Computed values

According to rev-vdW-DF2, a neutral H interstitial (H<sub>i</sub>) in Ti<sub>2</sub>SeS (Imm2) (32-atom cell, from the pure elements) (remark: doubtful: it includes the strain energy of another functional's geometry) has a defect formation energy of -0.20 eV. At the SevenNet-l3i5 (machine-learned potential) level, CdZnO<sub>2</sub> (Pmc2<sub>1</sub>) shows a volume of 14.6 Å³/atom. At the PBE level, TiSTe (P3m1) shows a density of states within about 0.2 eV of the Fermi level of 0.414 states/eV per atom and a mean Fermi velocity of 3.343 10⁵ m/s. At the SevenNet-l3i5 (machine-learned potential) level, wurtzite GaN(11-20) surface (14.3 Å film) shows a surface energy of 1.58 J/m2.